Calculated properties

ZrIn2F6 [#164] was studied in r2SCAN+rVV10 shifted to the HSE06 gap, where its calculated absorption edge offset above Eg equals 1.09 eV, its direct absorption edge (α = 10 μm⁻¹) equals 2.69 eV, its direct-transition absorption coefficient α(589 nm) equals 0.00 per μm and its theoretical maximum power conversion efficiency of a 0.5 μm thick solar cell from direct absorption equals 5.7 %.
Within r2SCAN meta-GGA, Bi2O2S [#15] is found to have a hole effective mass at 6° from the a* axis of 0.59 m0, a mh at 6° to [001] of 1.9 m0 and a mh* (∥ b) of 3.5 m0.